Crystal  Symmetry  Case  Functional  Result
Sr<sub>6</sub>Bi<sub>2</sub>SbI<sub>3</sub>  C2/m, no. 12  recoil-free γ-ray resonance absorption by antimony-121  r2SCAN+rVV10  isomer shift against InSb (Sb) 1.53 mm/s; quadrupole coupling (Sb) -2.50 mm/s; field gradient Vzz (Sb) 5.70 ×10²¹ V/m²; field gradient's asymmetry (Sb) 0.00
SbH<sub>4</sub>PO<sub>4</sub>F<sub>6</sub>  C2/c, no. 15  recoil-free γ-ray resonance absorption by antimony-121  r2SCAN+rVV10  isomer shift against InSb (Sb) 10.07 mm/s; quadrupole coupling (Sb) -1.69 mm/s; field gradient Vzz (Sb) 3.86 ×10²¹ V/m²; field gradient's asymmetry (Sb) 0.17
Ba<sub>2</sub>InSbO  P2<sub>1</sub>/m, no. 11  recoil-free γ-ray resonance absorption by antimony-121  r2SCAN+rVV10  isomer shift against InSb (Sb) 0.79 mm/s; quadrupole coupling (Sb) 6.94 mm/s; field gradient Vzz (Sb) -15.8 ×10²¹ V/m²; field gradient's asymmetry (Sb) 0.08
FeNi14Sb  P4/mmm  121Sb Mössbauer spectrum  r2SCAN  isomer shift against InSb (Sb) 3.44 mm/s; quadrupole coupling (Sb) -0.90 mm/s; field gradient Vzz (Sb) 2.05 ×10²¹ V/m²; field gradient's asymmetry (Sb) 0.00
anti-Th3P4-type La<sub>4</sub>Sb<sub>3</sub>  -  recoil-free γ-ray resonance absorption by antimony-121  r2SCAN+rVV10  isomer shift against InSb (Sb) 1.28 mm/s; quadrupole coupling (Sb) -2.92 mm/s; field gradient Vzz (Sb) 6.67 ×10²¹ V/m²; field gradient's asymmetry (Sb) 0.00
Rb<sub>3</sub>BiSb<sub>2</sub>O<sub>6</sub>  P-3m1, no. 164  recoil-free γ-ray resonance absorption by antimony-121  r2SCAN  isomer shift against InSb (Sb) 0.23 mm/s; quadrupole coupling (Sb) 12.19 mm/s; field gradient Vzz (Sb) -27.8 ×10²¹ V/m²; field gradient's asymmetry (Sb) 0.00
Cs3SbBr7  P4/mbm  121Sb Mössbauer spectrum  r2SCAN+rVV10  isomer shift against InSb (Sb) -4.43 mm/s; quadrupole coupling (Sb) 1.46 mm/s; field gradient Vzz (Sb) -3.32 ×10²¹ V/m²; field gradient's asymmetry (Sb) 0.11
Y<sub>6</sub>Bi<sub>2</sub>SbTe<sub>3</sub>  C2/m, no. 12  recoil-free γ-ray resonance absorption by antimony-121  r2SCAN+rVV10  isomer shift against InSb (Sb) 1.73 mm/s; quadrupole coupling (Sb) -0.66 mm/s; field gradient Vzz (Sb) 1.51 ×10²¹ V/m²; field gradient's asymmetry (Sb) 0.19
Y<sub>4</sub>SnSbTe<sub>2</sub>  P2/m, no. 10  recoil-free γ-ray resonance absorption by antimony-121  r2SCAN+rVV10  isomer shift against InSb (Sb) 1.64 mm/s; quadrupole coupling (Sb) -0.84 mm/s; field gradient Vzz (Sb) 1.92 ×10²¹ V/m²; field gradient's asymmetry (Sb) 0.51
MgPt<sub>7</sub>Sb<sub>2</sub>P<sub>2</sub>  I4/mmm, no. 139  recoil-free γ-ray resonance absorption by antimony-121  r2SCAN  isomer shift against InSb (Sb) -1.04 mm/s; quadrupole coupling (Sb) 4.25 mm/s; field gradient Vzz (Sb) -9.69 ×10²¹ V/m²; field gradient's asymmetry (Sb) 0.00
BaSc<sub>2</sub>Sb<sub>2</sub>  I4/mmm, no. 139  recoil-free γ-ray resonance absorption by antimony-121  r2SCAN+rVV10  isomer shift against InSb (Sb) 1.17 mm/s; quadrupole coupling (Sb) -3.53 mm/s; field gradient Vzz (Sb) 8.06 ×10²¹ V/m²; field gradient's asymmetry (Sb) 0.00
CoSbS<sub>2</sub>  R-3m, no. 166  recoil-free γ-ray resonance absorption by antimony-121  r2SCAN  isomer shift against InSb (Sb) -5.13 mm/s; quadrupole coupling (Sb) -10.13 mm/s; field gradient Vzz (Sb) 23.1 ×10²¹ V/m²; field gradient's asymmetry (Sb) 0.00
Zr<sub>4</sub>C<sub>2</sub>SbTe  P-6m2, no. 187  recoil-free γ-ray resonance absorption by antimony-121  r2SCAN  isomer shift against InSb (Sb) 0.48 mm/s; quadrupole coupling (Sb) 7.91 mm/s; field gradient Vzz (Sb) -18.0 ×10²¹ V/m²; field gradient's asymmetry (Sb) 0.00
Cs<sub>2</sub>Sb<sub>2</sub>Se<sub>5</sub>  P-1, no. 2  recoil-free γ-ray resonance absorption by antimony-121  r2SCAN+rVV10  isomer shift against InSb (Sb) -4.11 mm/s; quadrupole coupling (Sb) 8.61 mm/s; field gradient Vzz (Sb) -19.6 ×10²¹ V/m²; field gradient's asymmetry (Sb) 0.44
Nb<sub>6</sub>SnSb  Amm2, no. 38  recoil-free γ-ray resonance absorption by antimony-121  r2SCAN  isomer shift against InSb (Sb) 2.89 mm/s; quadrupole coupling (Sb) -1.73 mm/s; field gradient Vzz (Sb) 3.94 ×10²¹ V/m²; field gradient's asymmetry (Sb) 0.25
Sr<sub>2</sub>YSbO<sub>6</sub>  Fm-3m, no. 225  recoil-free γ-ray resonance absorption by antimony-121  r2SCAN  isomer shift against InSb (Sb) 8.79 mm/s; quadrupole coupling (Sb) 0.00 mm/s